Computed values

PbMgSn2Cl8 [P2/m] by r2SCAN+rVV10 -> effective mass m_n* for electrons 11° away from the c axis 0.84 m0, conduction-band effective mass along b 0.87 m0, m_n* at 11° to the bc-plane normal 1.6 m0